| formula | system | functional | remark | core-level O 1s binding energy (from the vacuum level of the adsorbate-free surface, calibrated to one measured line) [eV] | core-level O 1s binding-energy shift (relative to the substrate's own line) [eV] | initial-state part of the O 1s shift (relative to the substrate's own line) [eV] | final-state (screening) part of the O 1s shift (relative to the substrate's own line) [eV] |
|---|---|---|---|---|---|---|---|
| bare monoclinic HfO2(001) | surface O atom (bonded to 2 Hf, and to B of the adsorbate; 0.2 Å above the adsorbate-free surface's top heavy atom) beside reacted B2H6 (split into BH2 (on Hf and O) and BH4 (on Hf)), coverage 0.95 per nm² | r2SCAN ΔSCF on r2SCAN+rVV10 geometries | its lab check passed, but had no case like this; the surface is metastable, as it has a lower form; other products may be lower | 537.56 | 1.51 | 0.73 | 0.78 |